Computed values

When a lithium-for-aluminum substitution next to a calcium-for-aluminum substitution (LiAl–CaAl) in AlN (-2 charge state, S = 1/2, symmetry close to Cs) is calculated with hybrid DFT (HSE06), the sum of Al atomic spin populations is 0.00 electrons, the sum of Ca atomic spin populations is 0.04 electrons, the sum of Li atomic spin populations is 0.00 electrons and the sum of N atomic spin populations is 0.95 electrons.